First-principles data

At the r²SCAN+rVV10 level, the band of the O-H stretch of weakly hydrogen-bonded OH bonded to two Al (one mode per cell) at the reacting site after the step O-H* + MoOCl4 → O-MoOCl3* + HCl on hydroxylated α-Al2O3(0001) surface with 15.3 bridging OH groups per nm² (simulation cell of 1.4 nm²) (remark: not checked against measurements; the product may have lower forms) shows an IR intensity per cell with the field normal to the surface of 28 km/mol.
At the PBEsol level, the band of the O-H stretch of OH bonded to Si (2 modes per cell) at the reacting site before the step O-SiMe3* + AlCl3 → O-AlCl2* + SiMe3Cl (earlier: SiMe3(NMe2) binds at O-H and loses NMe2 as HNMe2) on low-cristobalite SiO2(101) (single-silanol coverage: 4.9 nm⁻²) (simulation cell of 1.6 nm²) (remark: not checked against measurements; rough, from few k-points) shows an IR intensity per cell summed over both in-plane directions of 570 km/mol.
At the r²SCAN+rVV10 level, the band of the antisymmetric C-H stretch of CH2 bonded to C and N (2 modes per cell) at the reacting site before the step O-SiH2(NEt2)* + H2O → O-SiH2(OH)* + HNEt2 (earlier: SiH2(NEt2)2 binds at O-H and loses NEt2 as HNEt2) on amorphous InGaZnO4 surface with 6.9 OH groups per nm² (simulation cell of 1.2 nm²) (remark: not checked against measurements; one small patch, and a learned potential made the glass) shows an IR intensity per cell with the field normal to the surface of 1.7 km/mol.
According to PBEsol, the band of the symmetric Mo-O stretch of O bonded to Mo (one mode per cell) at the reacting site after the step O-H* + MoO2Cl2 → O-MoO2Cl* + HCl on (0001)-oriented SiC (4H polytype) with one OH bonded to each uppermost silicon atom (simulation cell of 1.0 nm²) (remark: not checked against measurements; an idealized termination; the product may have lower forms) has an IR intensity per cell with the field normal to the surface of 75 km/mol.
At the PBEsol level, the band of the rock of CH3 bonded to N (the 3rd highest in wavenumber of 3 such; one mode per cell) at the reacting site after the step Hf(NMe2)4 → Hf(NMe2)3* + NMe2* on bare GaN(10-10) (simulation cell of 1.0 nm²) (remark: not checked against measurements; the product may have lower forms) shows an IR intensity per cell with the field normal to the surface of 0.2 km/mol.
According to PBEsol, the band of the N-C stretch of CH2 bonded to C and N (mixed with the C-C stretch of CH3 bonded to C; the lower in wavenumber of 2 such; one mode per cell) at the reacting site after the step Si-H* + Hf(NEtMe)4 → Si-Hf(NEtMe)3* + HNEtMe on Si(100)-(2×1), with one H on each dimer atom (1.2 nm² cell) (remark: not checked against measurements; the product may have lower forms) has an IR intensity per cell with the field normal to the surface of 0.1 km/mol.
At the PBEsol level, the band of the antisymmetric N-H stretch of weakly hydrogen-bonded NH2 bonded to Si (4 modes per cell) at the reacting site before the step Ru(chd)(CO)3 → Ru(chd)(CO)2* + CO (chd = 1,3-cyclohexadiene) on β-Si3N4(0001) with 6.0 NH2/nm² and 6.0 NH/nm² (simulation cell of 1.5 nm²) (remark: not checked against measurements; rough, from few k-points) shows an IR intensity per cell summed over both in-plane directions of 140 km/mol.
According to PBEsol, the band of the antisymmetric deformation of CH3 bonded to Si (6 modes per cell) at the reacting site after the step SiMe3Cl → SiMe3* + Cl* on bare TiN(100) (simulation cell of 1.2 nm²) (remark: not checked against measurements; the product may have lower forms) has an IR intensity per cell with the field normal to the surface of 5.4 km/mol.
According to PBEsol, the band of the up-and-down vibration of H bonded to three Mo (mixed with the in-plane vibration of H bonded to three Mo; one mode per cell) at the reacting site after the step OMe* → H2C=O* + H* (earlier: OMe is adsorbed alone) on pristine Mo(110) slab (simulation cell of 1.1 nm²) (remark: not checked against measurements; the product may have lower forms) has an IR intensity per cell with the field normal to the surface of 0.4 km/mol.
At the PBEsol level, the band of the Hf-N stretch of N bonded to two C and Hf (mixed with the rock of CH3 bonded to N; rock of CH3 bonded to C; one mode per cell) at the reacting site after the step N-H* + Hf(NEtMe)4 → N-Hf(NEtMe)3* + HNEtMe on AlN(10-10) passivated with one NH2 group on every outermost Al and one H atom on every outermost N (simulation cell of 0.9 nm²) (remark: not checked against measurements; the product may have lower forms; rough, from few k-points) shows an IR intensity per cell summed over both in-plane directions of 62 km/mol.
According to PBEsol, the band of the antisymmetric deformation of CH3 bonded to Pt (6 modes per cell) at the reacting site after the step Pt(MeCp)Me3 → C9H15Pt* + H* (Pt(MeCp)Me3 dissociates at a C-H bond of the ring's methyl) on pristine Ru(0001) slab (simulation cell of 1.0 nm²) (remark: not checked against measurements; the product may have lower forms) has an IR intensity per cell with the field normal to the surface of 9.7 km/mol.
At the r²SCAN+rVV10 level, the band of the C-H stretch of CH bonded to two C (2 modes per cell) at the reacting site after the step aniline → NHPh* + H* (aniline dissociates at a bond to H) on pristine Co(0001) slab (simulation cell of 0.8 nm²) (remark: not checked against measurements; the product may have lower forms) shows an IR intensity per cell with the field normal to the surface of 0.0 km/mol.
At the PBEsol level, the band of the bend of CH bonded to Al and two C (mixed with the bend of CH bonded to two C; one mode per cell) at the reacting site after the step RuCp2 → Ru(C5H5)* + C5H5* on pristine Al(111) slab (simulation cell of 1.1 nm²) (remark: not checked against measurements; the product may have lower forms) shows an IR intensity per cell with the field normal to the surface of 0.0 km/mol.
According to r²SCAN+rVV10, the band of the bend of OH bonded to Al and Hf (the higher in wavenumber of 2 such; one mode per cell) at the reacting site after the step O-H* + AlEt3 → O-AlEt2* + C2H6 on hydroxylated monoclinic HfO2(-111), with 2.3 terminal OH and 2.3 bridging OH per nm² (1.3 nm² cell) (remark: not checked against measurements; the product may have lower forms) has an IR intensity per cell with the field normal to the surface of 67 km/mol.
At the rev-vdW-DF2 level, the band of the torsion of CH3 bonded to N (mixed with the skeletal bend at N bonded to two C and two La; one mode per cell) at the reacting site after the step SiMe3(NMe2) → SiMe3* + NMe2* on bare hexagonal-structure La2O3(0001) slab (simulation cell of 1.2 nm²) (remark: not checked against measurements; the product may have lower forms; less sure, as it couples to atoms that were held) shows an IR intensity per cell with the field normal to the surface of 0.7 km/mol.